| compound | space group | case | experimental value | theory | remark | result |
|---|---|---|---|---|---|---|
| YFe4Si2(211) slab | No. 58 | - | - | r2SCAN meta-GGA | - | surface energy per unit area 2.0 J m⁻² |
| ThIr2Si2(111) slab | No. 129 | - | - | r2SCAN meta-GGA | - | surface energy per unit area 1.8 J m⁻² |
| ScTi2N2(01-15) slab | No. 166 | - | - | RPBE | - | RPBE molecular adsorption energy of N2 -2.23 eV |
| ilmenite-type MnTiO3(01-12) slab | - | on: anion | - | r2SCAN+U | - | energy of adsorption Ead of H bound to an anion 0.26 eV |
| Cd4Se3S | Pmn21 | - | - | the study of doping limits (r2SCAN+rVV10, against HSE06's band edges) | - | upper limit of the Fermi level under n-type doping, measured down from the CBM -0.84 eV; p-type Fermi level limit above Ev -0.17 eV |
| LaCCl | C2/m | - | - | r2SCAN+D4 | - | magnetization M 0.0 μB/atom |
| BaMg7Cd16Se16S8 | No. 6 | - | - | HSEsol | - | calculated E_gap with SO coupling 2.22 eV; mass density 4.71 g/cm³; energy relative to the most stable decomposition products 63 meV per atom |
| Ge2Se3 | No. 14 | - | - | r2SCAN+rVV10 | - | E_f -0.2 eV/atom |
| InSbSe | Pm | - | - | r2SCAN meta-GGA | - | magnetization M 0.0 μB/atom |
| B2 ZrCo(110) slab | No. 221 | - | - | RPBE | on (110), next to Co and Zr | RPBE dissociative adsorption energy of CH4 (adjacent fragments) -0.30 eV |
| NaCa3Al5SiO13 | No. 1 | - | - | r2SCAN meta-GGA | - | magnetization M 0.0 μB/atom |
| In3AsP2 | No. 9 | - | - | r2SCAN+rVV10 | - | mass density 5.06 g/cm³; energy relative to the most stable decomposition products 2 meV per atom; cohesion energy 3.37 eV/atom |
| BiBe26Se27(110) slab | No. 216 | - | - | r2SCAN meta-GGA | - | surface energy per unit area 0.4 J m⁻² |
| Hf2Sb3Te(111) slab | No. 8 | - | - | RPA, on RPBE's structures | - | RPA adsorption energy of OH -1.63 eV |
| TaNbO4 | I41 | (100) surface | - | r2SCAN meta-GGA | - | surface energy per unit area 1.2 J m⁻² |
| Ba2ZnF6 | No. 139 | - | - | HSE06 hybrid DFT | - | calculated minimum direct band gap 8.12 eV |
| Sr16Y7InTa8O48 | No. 87 | - | - | r2SCAN meta-GGA | - | mass density 6.43 g/cm³; energy relative to the most stable decomposition products 15 meV per atom; cohesion energy 6.62 eV/atom |
| AcI3 | No. 194 | - | - | HSE06 hybrid DFT | - | calculated bandgap energy 3.0 eV |
| SmSb3Se6(100) slab | No. 11 | - | - | r2SCAN+rVV10 | - | surface energy per unit area 0.3 J m⁻² |
| Y2Ge | No. 189 | - | - | r2SCAN meta-GGA | - | V/N 26 Å3/atom |
| chalcopyrite LiInTe2 | No. 122 | - | band gap 1.46 eV (chalcopyrite) | HSE06 hybrid DFT | - | calculated minimum direct band gap 2.24 eV; calculated E_gap with SO coupling 1.96 eV |
| Bi(N3)3 | No. 2 | - | - | HSE06 hybrid DFT | - | calculated bandgap energy 3.1 eV |
| double perovskite Sr2CrSbO6 | No. 87 | - | - | r2SCAN+U | - | mass density 6.03 g/cm³; energy relative to the most stable decomposition products -35 meV per atom |
| Ni5GeSi(113) slab | No. 123 | - | - | r2SCAN meta-GGA | on (113), next to Ni | r2SCAN activation energy for dissociation of adsorbed H2O 0.84 eV; H2O dissociation barrier starting from the gas-phase molecule at the r2SCAN level 0.10 eV; H2O dissociated-state energy with the fragments next to each other (r2SCAN meta-GGA) -0.69 eV; ETS(H2O dissociation, r²SCAN) 0.096 eV |
| B2 YCd(110) slab | - | - | - | r2SCAN meta-GGA | - | WF 3.7 eV |
| Ag2MgSiSe3S(110) slab | No. 8 | - | - | r2SCAN meta-GGA | perhaps lowered by a distortion | surface energy per unit area 0.4 J m⁻² |
| Ag2CdSiSeS3 | No. 8 | - | - | TASK | - | calculated bandgap energy 2.2 eV |
| Sc6WO12 | No. 148 | - | - | r2SCAN meta-GGA | - | mass density 4.98 g/cm³; energy relative to the most stable decomposition products -10 meV per atom; cohesion energy 7.05 eV/atom |
| SmNi4Sn2 | I4/mcm | - | - | r2SCAN meta-GGA | - | mass density 9.10 g/cm³; energy relative to the most stable decomposition products -3 meV per atom; density of states at the Fermi energy 0.58 per eV per atom |
| Ba4BiAu7F32 | No. 1 | - | - | r2SCAN meta-GGA | - | mass density 6.21 g/cm³; energy relative to the most stable decomposition products 19 meV per atom; cohesion energy 3.63 eV/atom |
| BaPd3Si | No. 74 | - | - | r2SCAN+rVV10 | - | mass density 7.79 g/cm³; energy relative to the most stable decomposition products 21 meV per atom; cohesion energy 4.77 eV/atom; density of states at the Fermi energy 0.42 per eV per atom |
| tetragonal Ruddlesden-Popper Sr3Hf2O7 | I4/mmm | - | - | HSE06 hybrid DFT | - | V/N 15 Å3/atom |